Calculated properties

When a randomly substituted solid solution of Co0.25Mg0.75CrO4 [Cmcm] is calculated with r²SCAN+U, the mean nearest neighbour distances (Co–O) is 2.08 Å and the mean nearest neighbour distances (Mg–O) is 2.09 Å.
We ran r²SCAN+U on the (110) surface of CoSO4 [Cmcm] (ending in half a plane of Co over O, from the bulk band edges) and found that its ionization potential is 7.13 eV.
We ran HSE06 hybrid DFT on Sn on In's site in ZnInAlO4 [Cmcm] and found that its transition level above valence band (+1/0) is 3.30 eV and its transition level below conduction band (+1/0) is 0.03 eV.
We ran HSE06 hybrid DFT on the (10-1) surface of NH4AsO2 [P21/c] (ending in HAs over HO2, from the bulk band edges) and found that its ionization potential is 5.74 eV.
We ran r2SCAN meta-GGA on a (001)-oriented MgIr3Ga2 surface [P4/mmm] (terminated by a half-occupied layer of Ir, with Ga beneath) and found that its work function is 4.20 eV.
When the (0001) surface of LaMgAg [P-62m] (ending in Mg3Ag2 over La3Ag) is calculated with r2SCAN meta-GGA, the work function is 3.62 eV.
We ran r2SCAN meta-GGA on a randomly substituted solid solution of Ru0.25Ir0.75O2 [P42/mnm] and found that its volume is 10.6 Å³ per atom.
When N on S's site in AsS2 [P21] (site 2a at 0.32 0.51 0.98, in the growth that favours it most) is calculated with r²SCAN+rVV10 with HSE06 band edges, the formation energy with Fermi level in mid gap is 3.05 eV.